Simulation summary

crystal; case; method; remark; BE(N 1s) relative to the Fermi edge with single-line experimental calibration [eV]
clean Ru(0001) surface; "N atom (in NH; bonded to H, and to 3 Ru of the surface) of the adsorbed product of the step NH2* → NH* + H* (earlier: NH2 is adsorbed alone), θ = 0.99 nm⁻²"; PBEsol ΔSCF on r2SCAN+rVV10 geometries; the product may have lower forms; 397.86